Simulation summary

1. NbW6 (C2/m), +1% (001) biaxial strain: PBE density of states within about 0.2 eV of the Fermi level 0.381 states/eV per atom, energy relative to the unstrained cell 4.551 meV/atom, mean in-plane stress, positive in tension 4.688 GPa